Compound & Space group & System & Functional & Remark & Result \\
\hline
rhombohedral Sb & R-3m & at 4.5 GPa & PBE & doubtful & near-Fermi-level density of states (DOS, window half-width ≈ 0.2 eV) 0.173 states/eV per atom \\
Ti4WC5 & R-3m & - & LAK & - & near-Fermi-level density of states (DOS, window half-width ≈ 0.2 eV) 0.206 states/eV per atom \\
cobalt titanium fluoride (CoTiF$_6$) & Fm$\bar{3}$m, no. 225 & lattice fixed to that of CoZrF$_6$ & PBEsol & doubtful: the run may have ended in a false, metastable or unconverged electronic or spin state & near-Fermi-level density of states (DOS, window half-width ≈ 0.2 eV) 0.917 states/eV per atom \\
intermetallic CePtIn & P$\bar{6}$2m, no. 189 & - & LDA & - & near-Fermi-level density of states (DOS, window half-width ≈ 0.2 eV) 1.546 states/eV per atom \\
TaNb4N5 & Cm & +3% biaxial strain in the (001) plane, other dimensions held & r²SCAN & - & near-Fermi-level density of states (DOS, window half-width ≈ 0.2 eV) 0.056 states/eV per atom; strain energy E$_s$ 46.59 meV/atom; mean in-plane normal stress in the tension-positive convention 21.61 GPa \\
niobium arsenide (Nb$_2$As$_3$) & C2/m, no. 12 & - & PBEsol & doubtful: the average over energy may be far from the value at the Fermi level itself, and can even change the other way & near-Fermi-level density of states (DOS, window half-width ≈ 0.2 eV) 0.433 states/eV per atom \\
fluorite-type AuGa$_2$ & - & - & PBEsol & - & near-Fermi-level density of states (DOS, window half-width ≈ 0.2 eV) 0.304 states/eV per atom; mean Fermi velocity ⟨v$_F$⟩ 11.29 10⁵ m/s; Voigt–Reuss–Hill shear modulus 18.90 GPa; VRH Young's modulus 52.85 GPa; elastic modulus C$_{11}$ 102.1 GPa; elastic modulus C$_{12}$ 79.15 GPa \\
intermetallic W$_2$PtGa$_5$ & P4/mmm, no. 123 & lattice fixed to that of W$_2$PtAl$_5$ & PW91 & - & near-Fermi-level density of states (DOS, window half-width ≈ 0.2 eV) 0.611 states/eV per atom \\
strontium titanium iron oxide (Sr$_2$TiFeO$_6$) & Fm$\bar{3}$m, no. 225 & - & PBEsol & doubtful & near-Fermi-level density of states (DOS, window half-width ≈ 0.2 eV) 0.322 states/eV per atom; near-E$_F$ spin polarization -98.84 %; largest local spin magnetic moment μ$_{spin}$ 1.559 μB \\
NiAl & Amm2 & started as Pm & PBE & - & near-Fermi-level density of states (DOS, window half-width ≈ 0.2 eV) 0.514 states/eV per atom; total energy with respect to the Amm2 structure 0.40 meV/atom \\
K2OsI5Br & I4mm, #107 & - & RPBE & - & near-Fermi-level density of states (DOS, window half-width ≈ 0.2 eV) 0.635 states/eV per atom; near-E$_F$ spin polarization -99.83 %; largest local spin magnetic moment μ$_{spin}$ 1.453 μB \\
CaYNH2 & P-6m2 & on the lattice of CaScNH2 & PBE+D3(BJ) & - & near-Fermi-level density of states (DOS, window half-width ≈ 0.2 eV) 0.462 states/eV per atom \\
CoNi2Si6 & P-3m1 & +6.75% shear strain between [1-100] and [0001] & rVV10 & - & near-Fermi-level density of states (DOS, window half-width ≈ 0.2 eV) 0.234 states/eV per atom \\
NbZr2O6 & P-3m1 & +2.4% biaxial strain in the (0001) plane & WC & doubtful: the average over energy may be far from the value at the Fermi level itself, and can even change the other way & near-Fermi-level density of states (DOS, window half-width ≈ 0.2 eV) 0.656 states/eV per atom \\
AgIn & P-6m2 & +0.75% uniaxial strain along [11-20] & LDA+SOC & - & near-Fermi-level density of states (DOS, window half-width ≈ 0.2 eV) 0.320 states/eV per atom; mean Fermi velocity ⟨v$_F$⟩ 10.81 10⁵ m/s \\
GeInGaS$_4$ & I$\bar{4}$m2, no. 119 & - & PBE & - & near-Fermi-level density of states (DOS, window half-width ≈ 0.2 eV) 0.192 states/eV per atom \\
ordered Hf$_{0.25}$Ti$_{0.75}$Si & Pm, no. 6 & - & LDA & - & near-Fermi-level density of states (DOS, window half-width ≈ 0.2 eV) 0.285 states/eV per atom \\
face-centered cubic iridium & - & - & r²SCAN & - & near-Fermi-level density of states (DOS, window half-width ≈ 0.2 eV) 0.887 states/eV per atom; mean Fermi velocity ⟨v$_F$⟩ 8.110 10⁵ m/s \\
Ag2HgO2 & I4/mmm & - & PBEsol & - & near-Fermi-level density of states (DOS, window half-width ≈ 0.2 eV) 0.283 states/eV per atom \\
W3GeSn5 & Fmm2 & - & PBE & - & near-Fermi-level density of states (DOS, window half-width ≈ 0.2 eV) 0.302 states/eV per atom \\
GaAlNAs & P3m1, no. 156 & lattice fixed to that of GaAlNP & PBE & - & near-Fermi-level density of states (DOS, window half-width ≈ 0.2 eV) 0.131 states/eV per atom \\
TiMoN2 & P63/mmc & +2% biaxial strain in the (0001) plane & PBE & - & near-Fermi-level density of states (DOS, window half-width ≈ 0.2 eV) 0.631 states/eV per atom \\
Ta$_5$C$_2$N$_3$ & R$\bar{3}$m, no. 166 & - & PBEsol & - & near-Fermi-level density of states (DOS, window half-width ≈ 0.2 eV) 0.387 states/eV per atom \\
Ba2FeTaO6 & P4/mmm & - & PBE & - & near-Fermi-level density of states (DOS, window half-width ≈ 0.2 eV) 0.259 states/eV per atom; near-E$_F$ spin polarization -45.07 %; largest local spin magnetic moment μ$_{spin}$ 3.204 μB \\
NbWS$_2$Se$_2$ & P3m1, no. 156 & biaxially strained by -0.8% in the (0001) plane & PBE & - & near-Fermi-level density of states (DOS, window half-width ≈ 0.2 eV) 0.455 states/eV per atom \\
Hf$_2$V$_2$S$_3$Se$_5$ & - & sheet, lattice fixed to that of Hf$_2$Sn$_2$S$_3$Se$_5$ & LDA & - & near-Fermi-level density of states (DOS, window half-width ≈ 0.2 eV) 0.600 states/eV per atom; near-E$_F$ spin polarization 97.39 %; largest local spin magnetic moment μ$_{spin}$ 1.276 μB \\
niobium phosphide & P6$_3$/mmc, no. 194 & NiAs-type before relaxation & PBEsol & - & near-Fermi-level density of states (DOS, window half-width ≈ 0.2 eV) 0.402 states/eV per atom; Voigt–Reuss–Hill shear modulus 115.7 GPa; VRH Young's modulus 290.8 GPa; total energy with respect to the I41md structure 55.02 meV/atom; Poisson's ratio ν$_H$ in the Hill approximation 0.257; polycrystalline longitudinal elastic wave velocity v$_l$ 7.300 km/s \\
NiAs-type vanadium monosulfide & P6$_3$/mmc, no. 194 & - & LDA & - & near-Fermi-level density of states (DOS, window half-width ≈ 0.2 eV) 0.685 states/eV per atom; mean Fermi velocity ⟨v$_F$⟩ 3.747 10⁵ m/s \\
TiReS4 & - & sheet, +0.75% biaxial strain in its plane & PBEsol+SOC & - & near-Fermi-level density of states (DOS, window half-width ≈ 0.2 eV) 0.303 states/eV per atom \\
β′-AgZn & Pm-3m & +0.5% uniaxial strain along [111] & PBEsol+SOC & - & near-Fermi-level density of states (DOS, window half-width ≈ 0.2 eV) 0.249 states/eV per atom; mean Fermi velocity ⟨v$_F$⟩ 13.94 10⁵ m/s \\
zirconium titanium niobium nitride (ZrTiNbN$_3$) & Imm2, no. 44 & +1.6% biaxial strain parallel to (001), zero out-of-plane strain & PBE & - & near-Fermi-level density of states (DOS, window half-width ≈ 0.2 eV) 0.427 states/eV per atom; mean in-plane normal stress in the tension-positive convention 9.437 GPa \\
Pt & Fm-3m & at 4 GPa & rev-vdW-DF2 & - & near-Fermi-level density of states (DOS, window half-width ≈ 0.2 eV) 1.817 states/eV per atom; mean Fermi velocity ⟨v$_F$⟩ 4.221 10⁵ m/s \\